Calculated properties

Q: What does r²SCAN give for BaCaCoN2 (C2/m) (remark: without scattering by spins)?
A: The κph,a (300 K, r2SCAN BTE) is 6.00 W/(m K), the b-axis lattice thermal conductivity at 300 K from the Boltzmann transport equation with r2SCAN is 4.98 W/(m K), the c-axis κ_lat at 300 K from first-principles Boltzmann transport (r²SCAN) is 4.36 W/(m K), the mean κ_lat at 300 K with no phonon–isotope scattering (r2SCAN phonon BTE) is 4.86 W/(m K) and the r2SCAN-BTE phonon thermal conductivity at 300 K, maximised over all directions is 6.02 W/(m K).

Q: What does the Bethe-Salpeter equation for an X-ray absorption spectrum (on r2SCAN's bands) give for monoclinic ZnMoO4 (element: O, site: O2) (remark: at one of O's 2 sites)?
A: The σ_abs at the first O K-edge XAS peak (BSE) is 1.93 Mb.

Task: estimate the r²SCAN result for Be1 Mg1 O4 Zn2 (I-42m).
Answer: κph,a (300 K, r2SCAN BTE) 30.18 W/(m K), b-axis lattice thermal conductivity at 300 K from the Boltzmann transport equation with r2SCAN 30.18 W/(m K), c-axis κ_lat at 300 K from first-principles Boltzmann transport (r²SCAN) 26.19 W/(m K), mean free path above which phonons carry half of the heat at 300 K (Boltzmann transport, r²SCAN) 82.5 nm, mean κ_lat at 300 K with no phonon–isotope scattering (r2SCAN phonon BTE) 31.29 W/(m K) and Γ_4ph/Γ_total of heat-carrying phonons at 300 K (r2SCAN, BTE) 5.0 %

Q: What does r²SCAN give for Al3 Sc7 (Cmmm)?
A: The G-modulus is 45 GPa and the Young modulus is 110 GPa.

Q: What does r2SCAN with independent particles and HSE06's gap, where absorption reaches 1 per μm give for scheelite SrWO4 (I41/a) (gap: HSE06, wavelength: 589, thickness: 500)?
A: The E(α = 1 μm⁻¹) is 6.23 eV.

Q: What does strained cells' stresses (r2SCAN+rVV10) give for Cd3 S2 Se1 (Fdd2)?
A: The input longitudinal modulus for the AMSET calculation is 81 GPa.

Task: estimate the HSE06 with independent particles, at long wavelengths result for Cu1 Fe1 O3 (R-3).
Answer: zero-frequency IPA birefringence from the HSE06 band structure 0.081 and n(0) (HSE06, IPA) 2.77

Task: estimate the r²SCAN result for CdIn4P4Se (R3m).
Answer: r2SCAN-BTE phonon thermal conductivity at 300 K, maximised over all directions 16.08 W/(m K)

Q: What does r²SCAN give for the (010) surface of FeCo5 (Cmmm)?
A: The work function is 4.43 eV.

Task: estimate the r²SCAN result for In1 Na3 S3(111) (C2/c).
Answer: surface energy σ 0.33 J/m2

Q: What does r2SCAN's bands fitted to HSE06's (with spin-orbit coupling) give for B4 Ga8 O18 (Cm)?
A: The electronic band gap used (HSE06 hybrid functional, spin-orbit effects included) is 4.82 eV.

Q: What does r²SCAN give for Mg3 Sn1 Y4 (R-3m)?
A: The ΔEf is -0.32 eV/atom.

Q: What does r²SCAN give for Co4 Ga1 Y4 (C2/m)?
A: The V/N is 19.6 Å³ per atom.

Q: What does r2SCANh give for Ca3 In2 O12 Si3 (Ia-3d)?
A: The optical dielectric constant is 3.13 and the min. optical phonon freq. (Γ point) is 97 cm^-1.

Task: estimate the rev-vdW-DF2 result for Bi4 Pr5 Te1 (R-3m).
Answer: ΔEf -1.11 eV/atom

Task: estimate the r²SCAN result for Cu2MgSiSe3S (Cm).
Answer: r2SCAN-BTE phonon thermal conductivity at 300 K, maximised over all directions 4.96 W/(m K)